First-principles data

When TiWO5 (Pmm2) is calculated with DFT (r2SCAN), the volume is 13 Å³/atom.
We ran DFT (PBEsol) on tetragonal Bi₂ScAlO₆ (No. 123) (under 3 GPa pressure) and found that its calculated band gap is 0.9 eV.
We ran PET-OMAD-S (machine-learned potential) on CaCdO2 (P4/mmm) (+3.6% biaxial strain in the (001) plane, other dimensions held) and found that its energy relative to the unstrained cell is 27.41 meV/atom and its mean in-plane stress, positive in tension is 8.279 GPa.
We ran SevenNet-0 (machine-learned potential) on tetragonal Cs₂Sn₂BrCl₅ (No. 139) and found that its shear modulus (Hill average) is 6.72 GPa, its Young's modulus (Hill average) is 18.19 GPa, its elastic constant C11 is 30.16 GPa, its elastic constant C12 is 21.40 GPa, its elastic constant C13 is 10.58 GPa and its elastic constant C33 is 39.28 GPa.
We ran PBE+D4 on tetragonal SrZnPF (No. 129) and found that its hole mass (harmonic mean over directions) is 0.432 m_e.
When BiPbAsI2 (P-6m2) is calculated with hybrid DFT (HSE06) (remark: doubtful: the step to a band edge, which was taken from another method's bands, may not hold here), the calculated band gap is 0.0 eV.
We ran MACE-MPA-0 (machine-learned potential) on SnSi5C6 (P3m1) (-1% uniaxial strain along [1-100]) and found that its volume is 11 Å³/atom.
We ran DFT (PBE) on monoclinic SnSiO₄ (No. 9) and found that its mean electron effective mass is 0.75 m_e.
We ran DFT (PBEsol) on monoclinic Si₅GeN₈ (No. 9) (-1.6% strain applied along the [100] axis) and found that its mean electron effective mass is 0.51 m_e.
When hexagonal HfNbP₂ (No. 187) (+0.75% strain applied along the [1-100] axis) is calculated with DFT (PBEsol), the lattice constant a is 3.609 Å, the lattice constant c is 11.92 Å, the density is 8.274 g/cm³, the mean distance to the nearest neighbour is 2.516 Å, the shortest distance from P to its first shell of neighbours is 2.461 Å and the longest distance from P to its first shell of neighbours is 2.658 Å.
When an ultrathin sheet of Ga₂TeSe (uniaxial strain εyy = -1%, y in-plane and ⊥ shortest lattice vector) is calculated with DFT (r2SCAN) (remark: doubtful), the electron affinity is 4.0 eV.
We ran DFT (PBEsol) on trigonal MgGeNP (No. 156) and found that its bulk modulus is 82 GPa.